Simulation summary

- Ba2CuGa2 [C2/m]: r2SCAN avg. Bader charge (Ba) 1.07 e, avg. Bader charge (Cu) -0.55 e, avg. Bader charge (Ga) -0.79 e
- ScCoSi2 [Cmcm]: r2SCAN avg. Bader charge (Sc) 1.53 e, avg. Bader charge (Co) -0.94 e, avg. Bader charge (Si) -0.29 e
- orthorhombic Sm₂US₅ [No. 62]: r2SCAN avg. Bader charge (Sm) 1.96 e, avg. Bader charge (U) 2.13 e, avg. Bader charge (S) -1.21 e
- Ca2RuAuN [P4/mmm]: r2SCAN avg. Bader charge (Ca) 1.41 e, avg. Bader charge (Ru) -0.12 e, avg. Bader charge (Au) -1.25 e, avg. Bader charge (N) -1.45 e
- triclinic C₁₅H₉Br₂NO₃ [No. 2]: r2SCAN+rVV10 avg. Bader charge (C) 0.08 e, avg. Bader charge (H) 0.09 e, avg. Bader charge (O) -0.71 e, avg. Bader charge (N) 0.31 e, avg. Bader charge (Br) -0.04 e
- tetragonal Cs₂SbBr₅ [No. 107]: r2SCAN+rVV10 avg. Bader charge (Cs) 0.85 e, avg. Bader charge (Sb) 1.36 e, avg. Bader charge (Br) -0.61 e
- cubic Fe₄SnP₁₂ [No. 204]: r2SCAN avg. Bader charge (Fe) 0.40 e, avg. Bader charge (Sn) 1.00 e, avg. Bader charge (P) -0.22 e
- trigonal PbGe₂O₆ [No. 162]: r2SCAN avg. Bader charge (Pb) 2.26 e, avg. Bader charge (Ge) 2.56 e, avg. Bader charge (O) -1.23 e
- BaCa4Pd [P21/m]: r2SCAN avg. Bader charge (Ba) 0.80 e, avg. Bader charge (Ca) 0.58 e, avg. Bader charge (Pd) -3.13 e
- hexagonal Ra₃CoN₃ [No. 176]: r2SCAN avg. Bader charge (Ra) 1.28 e, avg. Bader charge (Co) 0.80 e, avg. Bader charge (N) -1.52 e
- Rb4PdSi2O7 [P-1]: r2SCAN avg. Bader charge (Rb) 0.87 e, avg. Bader charge (Pd) 0.74 e, avg. Bader charge (Si) 3.29 e, avg. Bader charge (O) -1.54 e
- monoclinic CaMoF₅ [No. 14]: r2SCAN+U avg. Bader charge (Ca) 1.71 e, avg. Bader charge (Mo) 2.19 e, avg. Bader charge (F) -0.78 e
- SrLa3Pt8 [R3m]: r2SCAN avg. Bader charge (Sr) 1.34 e, avg. Bader charge (La) 1.55 e, avg. Bader charge (Pt) -0.75 e
- orthorhombic Nb₄MoRh₅ [No. 47]: r2SCAN avg. Bader charge (Nb) 1.06 e, avg. Bader charge (Mo) 0.58 e, avg. Bader charge (Rh) -0.96 e
- La2IrSn2 [C2/m]: r2SCAN avg. Bader charge (La) 1.48 e, avg. Bader charge (Ir) -1.53 e, avg. Bader charge (Sn) -0.71 e
- triclinic CaAl₂SiO₆ [No. 1]: r2SCAN avg. Bader charge (Ca) 1.62 e, avg. Bader charge (Al) 2.58 e, avg. Bader charge (Si) 3.32 e, avg. Bader charge (O) -1.69 e
- orthorhombic Mg₈Zn₂Al [No. 71]: r2SCAN avg. Bader charge (Mg) 1.34 e, avg. Bader charge (Zn) -3.32 e, avg. Bader charge (Al) -4.09 e
- tetragonal Sc₅RuAg₄ [No. 123]: r2SCAN avg. Bader charge (Sc) 1.53 e, avg. Bader charge (Ru) -1.85 e, avg. Bader charge (Ag) -1.45 e
- rhombohedral Sr₃IO₆ [No. 148]: r2SCAN avg. Bader charge (Sr) 1.61 e, avg. Bader charge (I) 3.05 e, avg. Bader charge (O) -1.31 e
- tetragonal Ta₄CuB [No. 124]: r2SCAN avg. Bader charge (Ta) 0.64 e, avg. Bader charge (Cu) -1.03 e, avg. Bader charge (B) -1.54 e
- trigonal Ta₂CTeS [No. 156]: r2SCAN+rVV10 avg. Bader charge (Ta) 1.75 e, avg. Bader charge (C) -2.03 e, avg. Bader charge (Te) -0.48 e, avg. Bader charge (S) -0.98 e
- Dy2O2S [P-3m1]: r2SCAN avg. Bader charge (Dy) 2.11 e, avg. Bader charge (O) -1.41 e, avg. Bader charge (S) -1.40 e
- MgTiRuIr [F-43m]: r2SCAN avg. Bader charge (Mg) 1.60 e, avg. Bader charge (Ti) 1.53 e, avg. Bader charge (Ru) -1.15 e, avg. Bader charge (Ir) -1.98 e
- monoclinic Sc₂GeTe₄ [No. 12]: r2SCAN+rVV10 avg. Bader charge (Sc) 1.68 e, avg. Bader charge (Ge) 0.53 e, avg. Bader charge (Te) -0.97 e
- orthorhombic FeTaTe₄ [No. 31]: r2SCAN+rVV10 avg. Bader charge (Fe) 0.29 e, avg. Bader charge (Ta) 1.34 e, avg. Bader charge (Te) -0.41 e
- orthorhombic Pd₆Au₅Bi [No. 71]: r2SCAN avg. Bader charge (Pd) -0.01 e, avg. Bader charge (Au) -0.15 e, avg. Bader charge (Bi) 0.78 e
- tetragonal Ca₂Au₃Zn₄Ga [No. 115]: r2SCAN avg. Bader charge (Ca) 1.46 e, avg. Bader charge (Au) -1.16 e, avg. Bader charge (Zn) 0.16 e, avg. Bader charge (Ga) -0.07 e
- cubic ScZrIrCu [No. 216]: r2SCAN avg. Bader charge (Sc) 1.59 e, avg. Bader charge (Zr) 1.58 e, avg. Bader charge (Ir) -2.36 e, avg. Bader charge (Cu) -0.82 e
- rhombohedral NaNiP₃O₉ [No. 146]: r2SCAN+U avg. Bader charge (Na) 0.93 e, avg. Bader charge (Ni) 1.44 e, avg. Bader charge (P) 3.87 e, avg. Bader charge (O) -1.55 e
- triclinic LiZnBO₃ [No. 2]: r2SCAN avg. Bader charge (Li) 0.90 e, avg. Bader charge (Zn) 1.34 e, avg. Bader charge (B) 2.42 e, avg. Bader charge (O) -1.55 e
- orthorhombic Sr₃In₂Al₂ [No. 71]: r2SCAN avg. Bader charge (Sr) 1.34 e, avg. Bader charge (In) -1.69 e, avg. Bader charge (Al) -0.32 e
- CaLaCrSnO6 [Pc]: r2SCAN+U avg. Bader charge (Ca) 1.61 e, avg. Bader charge (La) 2.15 e, avg. Bader charge (Cr) 1.89 e, avg. Bader charge (Sn) 2.55 e, avg. Bader charge (O) -1.37 e